DFT results

When SnFeMnTi in F-43m is calculated with r²SCAN, the number of electrons in occupied 5s states per Sn atom is 1.4, the band center ε_5s − EF of occupied Sn states is -8.87 eV, the number of electrons in occupied 5p states per Sn atom is 3.5 and the band center ε_5p − EF of occupied Sn states is -3.89 eV.

We ran r²SCAN on Ba2Mg4AlGe3 in P-4m2 and found that its number of electrons in occupied 4p states per Ge atom is 4.1 and its band center ε_4p − EF of occupied Ge states is -1.76 eV.

We ran r²SCAN on AlPtLa in P-62m and found that its number of electrons in occupied 3p states per Al atom is 2.1 and its band center ε_3p − EF of occupied Al states is -2.76 eV.

We ran r²SCAN on BiAg₂TeO₆ in R-3 and found that its number of electrons in occupied 4d states per Ag atom is 9.8, its band center ε_4d − EF of occupied Ag states is -1.76 eV, its number of electrons in occupied 6s states per Bi atom is 1.6, its band center ε_6s − EF of occupied Bi states is -8.40 eV, its number of electrons in occupied 6p states per Bi atom is 1.2 and its band center ε_6p − EF of occupied Bi states is -4.98 eV.

We ran r²SCAN on Ga₃Zn₃Nb₂ in Pmmm and found that its number of electrons in occupied 4d states per Nb atom is 4.9, its band center ε_4d − EF of occupied Nb states is -2.88 eV, its number of electrons in occupied 3d states per Zn atom is 9.9, its band center ε_3d − EF of occupied Zn states is -8.17 eV, its number of electrons in occupied 4s states per Ga atom is 1.1 and its band center ε_4s − EF of occupied Ga states is -7.71 eV.

When Ca₃SbO₆ in R-3 is calculated with r²SCAN, the number of electrons in occupied 5s states per Sb atom is 0.6, the band center ε_5s − EF of occupied Sb states is -6.86 eV, the number of electrons in occupied 5p states per Sb atom is 1.0, the band center ε_5p − EF of occupied Sb states is -3.71 eV, the number of electrons in occupied 2p states per O atom is 5.2 and the band center ε_2p − EF of occupied O states is -1.51 eV.

We ran r²SCAN on BiNi₆Y₁₂ in Im-3 and found that its number of electrons in occupied 4d states per Y atom is 2.1, its band center ε_4d − EF of occupied Y states is -1.59 eV, its number of electrons in occupied 3d states per Ni atom is 8.9, its band center ε_3d − EF of occupied Ni states is -2.04 eV, its number of electrons in occupied 6s states per Bi atom is 1.6 and its band center ε_6s − EF of occupied Bi states is -11.35 eV.

We ran r²SCAN on Zn₂Ag in Fd-3m and found that its number of electrons in occupied 4d states per Ag atom is 9.9, its band center ε_4d − EF of occupied Ag states is -5.07 eV, its number of electrons in occupied 3d states per Zn atom is 10 and its band center ε_3d − EF of occupied Zn states is -8.05 eV.